Simulation summary

bare Si(111), with adatoms and rest atoms (2×2), surface Si atom (bonded to 3 Si, and to Cl of the adsorbate; 0.2 Å above the adsorbate-free surface's top heavy atom) beside reacted SiH2Cl2 (split into ClH2Si (on Si) and Cl (on Si)), coverage 0.65 per nm²
functional: HSE06 ΔSCF on r²SCAN+rVV10 geometries
remark: its lab check passed, but had no case like this; the real surface's full reconstruction is left out; other products may be lower
Si 2p3/2 BE (vs. E_vac of the adsorbate-free surface, one-point calibration to experiment): 105.17 eV
Si 2p3/2 chemical shift referenced to the substrate's own Si 2p3/2 line: 1.06 eV

α-quartz SiO2(10-10) with 7.6 vicinal silanols per nm², surface Si atom (bonded to 3 O, and to O of the adsorbate; 1.4 Å below the adsorbate-free surface's top heavy atom) beside reacted atomic O (turned into HO2 (with OH from the slab, on Si)), coverage 0.76 per nm²
functional: PBEsol ΔSCF on r²SCAN+rVV10 geometries
remark: its lab check passed, but had no case like this; other products may be lower
Si 2p3/2 BE (vs. E_vac of the adsorbate-free surface, one-point calibration to experiment): 108.62 eV
Si 2p3/2 chemical shift referenced to the substrate's own Si 2p3/2 line: 0.09 eV

bare β-Si3N4(0001), surface Si atom (bonded to 3 N, and to F of the adsorbate; 0.4 Å below the adsorbate-free surface's top heavy atom) beside intact adsorbed hexafluorobutadiene, coverage 0.67 per nm²
functional: PBEsol ΔSCF on r²SCAN+rVV10 geometries
remark: its lab check passed, but had no case like this; the surface is metastable, as it has a lower form; at best metastable, as a reacted form is lower
Si 2p3/2 BE (vs. E_vac of the adsorbate-free surface, one-point calibration to experiment): 108.69 eV
Si 2p3/2 chemical shift referenced to the substrate's own Si 2p3/2 line: 1.96 eV

Si0.5Ge0.5(100)-(2×1), with one Cl on each dimer atom, surface Si atom (bonded to Si and 2 Ge, and to O of the adsorbate; 2.1 Å below the adsorbate-free surface's top heavy atom) beside reacted MoO2Cl2 (turned into Cl3MoO2 (with Cl from the slab, on Si)), coverage 0.82 per nm²
functional: r²SCAN ΔSCF on r²SCAN+rVV10 geometries
remark: its lab check passed, but had no case like this; one random arrangement of the alloy; other products may be lower
Si 2p3/2 BE (vs. E_vac of the adsorbate-free surface, one-point calibration to experiment): 106.05 eV
Si 2p3/2 chemical shift referenced to the substrate's own Si 2p3/2 line: 0.74 eV
Si 2p3/2 CLS in the initial-state approximation, relative to the substrate peak: 0.49 eV
final-state (screening) contribution to the Si 2p3/2 binding energy shift from the substrate line: 0.25 eV